B1 MgO, holes
functional: PBEsol on HSE06 bands with spin–orbit coupling
drift mobility at 300 K: 15 cm²/(V s)
μ_w (300 K): 110 cm²/(V s)
diffusion constant at 300 K: 0.39 cm²/s
momentum relaxation time at 300 K: 21 fs
acoustic phonon contribution to resistivity (to the nearest 5%): 20
transport effective mass at 300 K: 2.4 mₑ

Cu3PSe2S2 (Pmn21, #31)
functional: r²SCAN
average second-order on-site IFC of Cu atoms: 68 N/m
average second-order on-site IFC of P atoms: 233 N/m
average second-order on-site IFC of Se atoms: 142 N/m
average second-order on-site IFC of S atoms: 152 N/m

HoLiO2 (P21/c, #14)
functional: r²SCAN
maximum phonon frequency: 707 cm⁻¹
frequency of the uppermost LO branch as q → 0: 707 cm⁻¹
⟨ω_ph⟩: 335 cm⁻¹
Debye temperature θ_D from the average phonon frequency: 643 K
width of the widest forbidden frequency range between phonon bands: 0 cm⁻¹
zero-point energy: 62.4 meV atom⁻¹

murdochite-type MnNi6O8 (Fm-3m, #225), for T = 600 K
functional: r²SCAN+U
phonon frequency at which cumulative κ_lat reaches 50% of the total: 65 cm⁻¹
phonon frequency at which cumulative κ_lat reaches 90% of the total: 196 cm⁻¹